Computed values

| Crystal | Space group | Method | Mean atomic volume [Å^3/atom] |
|---|---|---|---|
| Ni8CoMn2Fe | P-31m | PBEsol | 11 |